Simulation summary

r2SCAN+SOC gives a neutral Zn-on-Pt antisite in PtCu3Zn4 (Pmma) (32-atom cell) a DOS near EF (about ±0.4 eV) of 0.272 states/eV per atom.

r2SCAN+SOC predicts that ordered Zr₁.₇₅Ti₀.₂₅Co (P1) (pair in the middle configuration) has a DOS near EF (about ±0.4 eV) of 1.054 states/eV per atom.

WC predicts that the (100) surface of Ti2NbPd8 (C2/m) (13.2 Å film) has a DOS near EF (about ±0.2 eV) of 0.695 states/eV per atom.

LDA predicts that a neutral Y interstitial in Y₂ZrO₅ (C2/c) (supercell size: 32 atoms, reference: pure elements) (remark: doubtful: it includes the strain energy of another functional's geometry) has a formation energy of 2.43 eV.

r2SCAN+rVV10 gives PbSnO₃(112̄0) surface (R3̄) (8.2 Å thick film) a conduction band minimum below the vacuum level of 3.50 eV.

MS-PBEl predicts that neutral interstitial C in LaRhPdSbAs (P4/nmm) (supercell size: 30 atoms, reference: pure elements) (remark: doubtful: it includes the strain energy of another functional's geometry) has a formation energy of 3.06 eV.

HSE03 predicts that Mg₂C₃(010) surface (C2/m) (14.0 Å thick film) has a computed smallest direct gap of 2.446 eV.

BLYP gives Ca₂MgRh₃(101̄0) surface (P6₃/mmc) (4.7 Å thick film) (remark: doubtful: it includes the strain energy of another functional's geometry) a surface formation energy of 1.00 J/m2.

r2SCAN+D3(BJ)-ATM predicts that a neutral In-on-Zn antisite (site 2 of 2) in MgRh4Zn2In (P4/mmm) (32-atom cell) has a DOS near EF (about ±0.4 eV) of 0.427 states/eV per atom.

HSE06 gives neutral interstitial O in CsScHgF₆ (P312) (supercell size: 27 atoms, reference: pure elements) a formation energy of 2.37 eV.

rev-vdW-DF2 gives Hf₄NbS₁₀ (C2/m) a computed band-gap energy of 0.00 eV.

PBEsol gives Sc₃BiTe₂ (I4/mmm) (remark: without LO-TO splitting) a highest phonon wavenumber at q = 0 (without LO–TO splitting) of 214 1/cm.